Simulation summary

[r2SCAN+rVV10] Y substituting for Hf paired with an O vacancy at the 180° domain wall on (100) in polar orthorhombic (Pca2₁) HfO2, with the tetragonal pattern reversed and the polar layers in register, charge +1, defect at (0, 0, 0) and (-0.25, -0.25, 0.25) of the non-polar parent's cell, 3-fold O site, one defect per 51 Å² of wall: shortest bond of Y (at its best place at the wall) = 2.16 Å, Bader charge of Y (at its best place at the wall) = 2.23 e, shortest bond of Y (in its preferred domain) = 2.17 Å, Bader charge of Y (in its preferred domain) = 2.22 e